compound; symmetry; method; result
C1 Ga1 Lu1; Cmcm; PBEsol; "phonon-limited resistivity at 300 K along the best direction 12.68 μΩ cm; ratio of the highest to the lowest resistivity by direction 3.03; phonon-limited resistivity at 77 K by Ziman's formula 2.90 μΩ cm; rise of the phonon-limited resistivity with temperature at 300 K 0.41 % per K; Drude lifetime of the electrons at 300 K 27.4 fs; plasma energy in PBEsol 2.90 eV"
Sc2 Tc1 Zn1; Fm-3m; PBEsol; "phonon-limited resistivity at 300 K along the best direction 22.52 μΩ cm; ratio of the highest to the lowest resistivity by direction 1.00; phonon-limited resistivity at 77 K by Ziman's formula 3.42 μΩ cm; rise of the phonon-limited resistivity with temperature at 300 K 0.37 % per K; Drude lifetime of the electrons at 300 K 9.1 fs; plasma energy in PBEsol 4.89 eV"
RbRhP; P4/nmm; PBEsol; "phonon-limited resistivity at 300 K along the best direction 20.19 μΩ cm; ratio of the highest to the lowest resistivity by direction 7.44; phonon-limited resistivity at 77 K by Ziman's formula 3.91 μΩ cm; rise of the phonon-limited resistivity with temperature at 300 K 0.381 % per K; Drude lifetime of the electrons at 300 K 18.6 fs; plasma energy in PBEsol 3.05 eV"
ScAlSi; Cmcm; r2SCAN; "phonon-limited resistivity at 300 K along the best direction 12.12 μΩ cm; ratio of the highest to the lowest resistivity by direction 2.42; phonon-limited resistivity at 77 K by Ziman's formula in r2SCAN 1.42 μΩ cm; rise of the phonon-limited resistivity with temperature at 300 K in r2SCAN 0.40 % per K; Drude lifetime of the electrons at 300 K in r2SCAN 16.9 fs; plasma energy in r2SCAN 4.20 eV"
C3 Mo1 Ti1 W1; R3m; PBEsol; "phonon-limited resistivity at 300 K along the best direction 26.74 μΩ cm; ratio of the highest to the lowest resistivity by direction 3.07; resistivity at 300 K of a square wire 8 nm wide 67.9 μΩ cm"
Ir1 Rb1 Sn2; Cmcm; r2SCAN; "phonon-limited resistivity at 300 K along the best direction 31.78 μΩ cm; ratio of the highest to the lowest resistivity by direction 6.96; phonon-limited resistivity at 77 K by Ziman's formula in r2SCAN 12.05 μΩ cm; rise of the phonon-limited resistivity with temperature at 300 K in r2SCAN 0.342 % per K; Drude lifetime of the electrons at 300 K in r2SCAN 6.9 fs; plasma energy in r2SCAN 3.58 eV"
In5 Lu1 Rh1; P4/mmm; PBEsol; "phonon-limited resistivity at 300 K along the best direction 13.75 μΩ cm; ratio of the highest to the lowest resistivity by direction 1.54; phonon-limited resistivity at 77 K by Ziman's formula 3.15 μΩ cm; rise of the phonon-limited resistivity with temperature at 300 K 0.35 % per K; Drude lifetime of the electrons at 300 K 12.3 fs; plasma energy in PBEsol 5.06 eV"
C3 Se1 Zr4; R-3m; PBEsol; "phonon-limited resistivity at 300 K along the best direction 18.61 μΩ cm; ratio of the highest to the lowest resistivity by direction 4.81; phonon-limited resistivity at 77 K by Ziman's formula 2.31 μΩ cm; rise of the phonon-limited resistivity with temperature at 300 K 0.44 % per K; Drude lifetime of the electrons at 300 K 20.5 fs; plasma energy in PBEsol 3.07 eV"